First-principles data

Task: estimate the r2SCAN result for Ga_Hf near the a-HfO₂/a-InGaZn₄O₇ interface (interface 2, depth 0.4 Å into a-HfO₂, 7 oxygen neighbors) (remark: one site in one model; shallow levels aren't counted).
Answer: stable charge with the Fermi level at the VBM of amorphous InGaZn4O7 1 e and stable charge with the Fermi level at the CBM of amorphous InGaZn4O7 -1 e